Simulation summary

| Compound | Symmetry | Case | Theory | Remark | Result |
|---|---|---|---|---|---|
| SnSiO4 | Cmmm | -0.5% biaxial strain in the (010) plane | SevenNet-l3i5 (machine-learned potential) | - | strain energy 1.067 meV atom⁻¹; mean biaxial stress (tension positive) -3.412 GPa |
| ZrTi4N5 | Immm | +2% biaxial strain in the (001) plane | GFN1-xTB (tight binding) | - | strain energy 10.89 meV atom⁻¹; mean biaxial stress (tension positive) 8.128 GPa |
| SnO₂ (tin(IV) oxide) | I4/m | uniaxial [001] strain of -1.6% | rigid-ion Morse (force field) | - | strain energy 3.549 meV atom⁻¹; uniaxial stress (+ tensile, − compressive) -4.753 GPa |
| Ga1 Ni6 Sn1 | P6̄m2 | (0001) biaxial strain, ε = +2.4% | GGA-PBE | - | strain energy 11.58 meV atom⁻¹; mean biaxial stress (tension positive) 6.379 GPa |
| Na6 O1 S5 | P31m | (0001) biaxial strain, ε = +2.4% | GGA-PBEsol | - | strain energy 4.631 meV atom⁻¹; mean biaxial stress (tension positive) 1.415 GPa |
| Pb2 Se1 Sn1 Te2 | Cm | (100) biaxial strain, ε = -1.5% | GGA-PBEsol | - | strain energy 2.709 meV atom⁻¹; mean biaxial stress (tension positive) -0.892 GPa |
| Mo1 Nb2 W2 | I4/mmm | (001) biaxial strain, ε = +4.5% | PET-OMat-S (machine-learned potential) | - | strain energy 80.08 meV atom⁻¹; mean biaxial stress (tension positive) 16.27 GPa |
| Mg1 O4 Si1 Zn1 | Imma | uniaxial [010] strain of -1.2% | rigid-ion Morse (force field) | - | strain energy 1.174 meV atom⁻¹; uniaxial stress (+ tensile, − compressive) -3.319 GPa |
| ordered Hg₀.₅Zn₀.₅Se | P3m1 | sheared by +3% between the [112̄0] and [11̄00] axes | MACE-MPA-0+D3(BJ) (machine-learned potential) | - | strain energy 0.929 meV atom⁻¹; σ_shear 0.386 GPa |
| InGaAl2O6 | Cm | -3% uniaxial strain along [100], other dimensions held | GGA-PBEsol | - | strain energy 7.024 meV atom⁻¹; uniaxial stress (+ tensile, − compressive) -6.448 GPa |
| diamond (carbon) | - | (001) biaxial strain, ε = +1% | CHGNet 0.3.0 (machine-learned potential) | - | strain energy 2.399 meV atom⁻¹; mean biaxial stress (tension positive) 6.385 GPa |
| Nb3Mo3Al2 | R32 | -1% biaxial strain in the (0001) plane | PET-OMat-S (machine-learned potential) | - | strain energy 2.631 meV atom⁻¹; mean biaxial stress (tension positive) -2.613 GPa |
| Co1 O1 Pd1 S1 | R3m | uniaxial [0001] strain of +1.2% | PET-OMat-S (machine-learned potential) | - | strain energy 2.160 meV atom⁻¹; uniaxial stress (+ tensile, − compressive) 4.319 GPa |
| BaZrAl4Ge4 | P2/m | -1.5% biaxial strain in the (001) plane, other dimensions held | GGA-PBE | doubtful | strain energy 5.012 meV atom⁻¹ |
| Al1 In1 N5 Sc3 | R3m | [11̄00] axis strained by +2%, remaining dimensions unchanged | PET-OMat-S (machine-learned potential) | - | strain energy 5.054 meV atom⁻¹; uniaxial stress (+ tensile, − compressive) 7.073 GPa |
| Al3 Cu1 | R3̄m | (112̄0) biaxial strain, ε = +1.5% | EAM (force field) | - | strain energy 4.251 meV atom⁻¹; mean biaxial stress (tension positive) 3.146 GPa |
| CuPt-ordered InGaAs2 | R3m | +2.4% biaxial strain in the (0001) plane, other dimensions held | GGA-PBEsol | - | strain energy 12.13 meV atom⁻¹; mean biaxial stress (tension positive) 3.103 GPa |
| Cs1 O12 Os4 Rb1 | I4̄m2 | (001) biaxial strain, ε = -2% | MACE-MPA-0 (machine-learned potential) | doubtful | strain energy 7.034 meV atom⁻¹; mean biaxial stress (tension positive) -3.829 GPa |
| AgI | F-43m | +3% biaxial strain in the (001) plane, other dimensions held | GFN1-xTB (tight binding) | - | strain energy 16.53 meV atom⁻¹; mean biaxial stress (tension positive) 2.291 GPa |
| C2 Ge1 Mn6 Zn1 | P4/mmm | [001] axis strained by +1.5%, remaining dimensions unchanged | SevenNet-l3i5 (machine-learned potential) | - | strain energy 2.172 meV atom⁻¹; uniaxial stress (+ tensile, − compressive) 3.902 GPa |
| Pb2 S6 Ti1 | P3̄m1 | (0001) biaxial strain, ε = +1.5% | PET-OMAD-S+D3(BJ) (machine-learned potential) | - | strain energy 3.676 meV atom⁻¹; mean biaxial stress (tension positive) 1.823 GPa |
| Cu2ZnSnS4 | I-4 | +2% biaxial strain in the (001) plane | GGA-PBEsol | - | strain energy 3.800 meV atom⁻¹; mean biaxial stress (tension positive) 1.619 GPa |
| In1 N8 Sc1 Y6 | C2/m | sheared by +3.6% between the [001] and [010] axes | SevenNet-l3i5+D3(BJ) (machine-learned potential) | - | strain energy 5.636 meV atom⁻¹; σ_shear 3.614 GPa |
| Na1 Sb1 Te2 | R3̄m | uniaxial [0001] strain of +2.4% | CHGNet 0.3.0 (machine-learned potential) | - | strain energy 0.358 meV atom⁻¹; uniaxial stress (+ tensile, − compressive) 0.158 GPa |
| ordered Zr₀.₅Ti₀.₅O₂ | Cmmm | (001) biaxial strain, ε = +2% | rigid-ion Morse (force field) | - | strain energy 12.91 meV atom⁻¹; mean biaxial stress (tension positive) 8.667 GPa |
| As2 Cd1 Sr1 Zn1 | P3m1 | (0001) biaxial strain, ε = +2% | GGA-PBEsol | - | strain energy 6.388 meV atom⁻¹; mean biaxial stress (tension positive) 2.046 GPa |
| Mn1 Ni2 Pt1 | Pmm2 | +2% equibiaxial strain in (001), other strain components zero | SevenNet-0 (machine-learned potential) | doubtful: this method may have relaxed the cell to another structure than the given one | strain energy 9.595 meV atom⁻¹; mean biaxial stress (tension positive) 6.365 GPa |
| Ag3 Cu3 Sn2 | Pm | uniaxial [010] strain of +0.75% | PET-OMAD-S (machine-learned potential) | - | strain energy 0.128 meV atom⁻¹; uniaxial stress (+ tensile, − compressive) 0.419 GPa |
| hcp Li | P63/mmc | +3.6% biaxial strain in the (11-20) plane, other dimensions held | MEAM (force field) | - | strain energy 4.858 meV atom⁻¹; mean biaxial stress (tension positive) 0.957 GPa |
| gallium(III) antimonide-I | - | uniaxial [111] strain of +1% | GGA-PBEsol | - | strain energy 0.768 meV atom⁻¹; uniaxial stress (+ tensile, − compressive) 0.895 GPa |
| Mo1 Si6 W2 | C222 | (100) biaxial strain, ε = +2.4% | PET-OMat-S (machine-learned potential) | - | strain energy 21.01 meV atom⁻¹; mean biaxial stress (tension positive) 9.784 GPa |
| Fe5 Mn1 | P3̄m1 | (0001) biaxial strain, ε = -1.5% | MEAM (force field) | - | strain energy 5.858 meV atom⁻¹; mean biaxial stress (tension positive) -5.428 GPa |